Calculated properties

crystal; space group; case; functional; remark; result
CrB-type YGe; -; -2.4% uniaxial strain parallel to [100]; PBEsol; doubtful; energy relative to the unstrained cell 4.980 meV/atom
LaH2I; P-3m1; +1.8% [11-20]/[0001] shear strain; r2SCAN+D3(BJ); -; "energy relative to the unstrained cell 0.167 meV/atom; shear stress 0.147 GPa"
Ga2ZnGeN4; I-42m; biaxial ε_∥ = +1.5%, (001) plane; r2SCAN; -; "energy relative to the unstrained cell 3.873 meV/atom; mean in-plane stress, positive in tension 3.607 GPa"
Bi3SbS4Br4; P1; biaxial ε_∥ = -1.2%, (100) plane; SevenNet-0+D3(BJ) (machine-learned potential); -; "energy relative to the unstrained cell 1.204 meV/atom; mean in-plane stress, positive in tension -0.616 GPa"
Pb6S5; C2/m; biaxial ε_∥ = +1%, (001) plane; HSE06; -; "energy relative to the unstrained cell 0.851 meV/atom; mean in-plane stress, positive in tension 0.488 GPa"
SnSiO4; Cmmm; +4.5% shear strain between [001] and [010]; PET-OMat-S (machine-learned potential); -; "energy relative to the unstrained cell 4.682 meV/atom; shear stress 3.280 GPa"
Ca3SeC3; P-6m2; -0.75% uniaxial strain parallel to [0001]; r2SCAN; -; "energy relative to the unstrained cell 0.441 meV/atom; uniaxial stress, positive in tension -0.995 GPa"
Y6C3Se2S; C2/m; biaxial ε_∥ = +1%, (001) plane; PET-MAD-S 1.6 (machine-learned potential); -; "energy relative to the unstrained cell 2.392 meV/atom; mean in-plane stress, positive in tension 1.934 GPa"
ZnCdAt4; P2221; +1.8% shear strain between [010] and [001]; r2SCAN; -; "energy relative to the unstrained cell 0.402 meV/atom; shear stress 0.160 GPa"
MgBe2SeS2; Cc; +2.4% uniaxial strain along [001], other dimensions held; SG4; -; "energy relative to the unstrained cell 3.786 meV/atom; uniaxial stress, positive in tension 2.907 GPa"
AlN; Fm-3m; -3.6% biaxial strain in the (001) plane; WC; -; "energy relative to the unstrained cell 39.39 meV/atom; mean in-plane stress, positive in tension -22.84 GPa"
Hg5Mg2S7; R3m; +1.5% [0001]/[1-100] shear strain; PET-OMAD-S (machine-learned potential); -; "energy relative to the unstrained cell 0.220 meV/atom; shear stress 0.195 GPa"
BSiPN4; R3; biaxial ε_∥ = +4.5%, (10-10) plane; r2SCAN; -; "energy relative to the unstrained cell 67.94 meV/atom; mean in-plane stress, positive in tension 19.50 GPa"
ceria (cerium(IV) oxide); -; biaxial ε_∥ = +1%, (111) plane; optPBE-vdW; -; "energy relative to the unstrained cell 1.550 meV/atom; mean in-plane stress, positive in tension 2.024 GPa"
Co3TaTi4; P4/mmm; -0.8% uniaxial strain parallel to [110]; EAM (force field); -; "energy relative to the unstrained cell 0.139 meV/atom; uniaxial stress, positive in tension -0.375 GPa"
CdGeAsSb; Cc; biaxial ε_∥ = +1%, (100) plane; PET-OMat-S (machine-learned potential); -; "energy relative to the unstrained cell 1.768 meV/atom; mean in-plane stress, positive in tension 0.919 GPa"
TlNa2KBrCl3; Pm; biaxial ε_∥ = +1.5%, (001) plane; r2SCAN; -; "energy relative to the unstrained cell 1.128 meV/atom; mean in-plane stress, positive in tension 0.424 GPa"
RuNiAgAl2; I4mm; +1.5% biaxial strain in the (001) plane; r2SCAN+rVV10; -; "energy relative to the unstrained cell 4.780 meV/atom; mean in-plane stress, positive in tension 3.770 GPa"
Ni3Ge; P6_3/mmc; -1.2% uniaxial strain parallel to [1-100]; PET-OMat-S (machine-learned potential); -; "energy relative to the unstrained cell 1.132 meV/atom; uniaxial stress, positive in tension -2.670 GPa"
L10 CuAu; P4/mmm; +2% uniaxial strain parallel to [100]; PBEsol; doubtful; energy relative to the unstrained cell 1.936 meV/atom
ordered Y2Hf0.5Zr0.5N3; C2/m; ε_biax = -3.6% in the (001) plane, all other strains zero; PET-MAD-S 1.6 (machine-learned potential); -; "energy relative to the unstrained cell 50.43 meV/atom; mean in-plane stress, positive in tension -17.70 GPa"
Sr2AsBr; R-3m; biaxial ε_∥ = +3.6%, (0001) plane; vdW-DF-cx; -; "energy relative to the unstrained cell 15.09 meV/atom; mean in-plane stress, positive in tension 2.041 GPa"
TiMg6O8; Fm-3m; +0.75% uniaxial strain parallel to [001]; SevenNet-0 (machine-learned potential); -; "energy relative to the unstrained cell 0.257 meV/atom; uniaxial stress, positive in tension 1.044 GPa"
InNaCs2I4; P2/m; biaxial ε_∥ = +1%, (001) plane; PBEsol; -; "energy relative to the unstrained cell 0.369 meV/atom; mean in-plane stress, positive in tension 0.130 GPa"
NiAs-type magnesium selenide; -; ε_biax = +1.5% in the (0001) plane, all other strains zero; MS0; -; "energy relative to the unstrained cell 4.473 meV/atom; mean in-plane stress, positive in tension 2.365 GPa"
ordered In0.5Ga0.5As0.25Sb0.75; Pmm2; biaxial ε_∥ = -2%, (100) plane; PBEsol; -; "energy relative to the unstrained cell 7.097 meV/atom; mean in-plane stress, positive in tension -1.901 GPa"
ordered Sn2.5Ge0.5Si2C; Cm; ε_biax = +2% in the (001) plane, all other strains zero; PET-MAD-S 1.6 (machine-learned potential); -; "energy relative to the unstrained cell 9.600 meV/atom; mean in-plane stress, positive in tension 3.371 GPa"
Cd2SnO4; Pbam; -2.4% biaxial strain in the (100) plane; r2SCAN+SOC; -; "energy relative to the unstrained cell 11.73 meV/atom; mean in-plane stress, positive in tension -6.341 GPa"
Ga2Al2N3P; Cmm2; +1% biaxial strain in the (001) plane; r2SCAN; -; "energy relative to the unstrained cell 1.864 meV/atom; mean in-plane stress, positive in tension 2.276 GPa"
M-yttrium orthotantalate; -; +2% uniaxial strain parallel to [100]; PET-OMAD-S (machine-learned potential); -; "energy relative to the unstrained cell 2.776 meV/atom; uniaxial stress, positive in tension 3.520 GPa"
ordered CdSn0.5Ge0.5P2; I-4; biaxial ε_∥ = +1.2%, (100) plane; PBEsol; -; "energy relative to the unstrained cell 1.918 meV/atom; mean in-plane stress, positive in tension 1.075 GPa"
Sn2PtSe6; P-31m; +1.5% biaxial strain in the (0001) plane; rev-vdW-DF2; -; "energy relative to the unstrained cell 4.022 meV/atom; mean in-plane stress, positive in tension 1.642 GPa"